DFT results

crystal & space group & functional & remark & net magnetic moment μ [μB/atom] \\
\hline
Rb3Au3P2 & R-3m & r²SCAN+rVV10 & - & 0.00 \\
RbPdBr3 & Pm-3m & r²SCAN & - & 0.00 \\
NdPt2B & P6222 & GGA-PBE & 4f moments left out & 0.00 \\
La2CrReN6 & Fm-3m, #225 & r²SCAN & - & 0.00 \\
tetragonal spinel copper manganite & - & r²SCAN+U & - & 1.00 \\
LuYO2I2 & R3m & r²SCAN+rVV10 & - & 0.00 \\
K2Li2Mg3H10 & I4/mmm & GGA-PBEsol & - & 0.00 \\
FeGa4N5 & Cmc2_1, #36 & r²SCAN+rVV10 & - & 0.00 \\